DFT results

FeCo3Pt (P21/m); MACE-MPA-0 (machine-learned potential); ΔEf: -0.04 eV per atom
tetragonal Ta4CoFe3 (P4/mmm); HSE; ΔEf: -0.01 eV per atom
MgCdY6Zn4 (P4/mmm); MACE-MPA-0 (machine-learned potential); ΔEf: -0.32 eV per atom
Mg3CdPbSeTe4 (Cm); MACE-MPA-0 (machine-learned potential); ΔEf: -0.72 eV per atom
Sr2AlBiO6 (I4/m); HSE; ΔEf: -2.32 eV per atom
orthorhombic Mn2CoNi (Cmmm); PET-OMat-S (machine-learned potential); ΔEf: 0.02 eV per atom
monoclinic Mo3WSe12 (Cm); SCAN+rVV10 (remark: doubtful: it includes the strain energy of another functional's geometry); ΔEf: -0.08 eV per atom
trigonal Ti6PdSn (P3); OFR2 (remark: doubtful: it includes the strain energy of another functional's geometry); ΔEf: -0.35 eV per atom
orthorhombic La4In5S13 (Pbam); r2SCAN+D4; ΔEf: -1.63 eV per atom
orthorhombic In3Se2S (Immm); MACE-MPA-0 (machine-learned potential); ΔEf: -0.42 eV per atom
hexagonal BiTlSeTe (P-6m2); GGA-PBEsol; ΔEf: -0.34 eV per atom
trigonal FrCsNaSb (P-3m1); r²SCAN; ΔEf: -0.53 eV per atom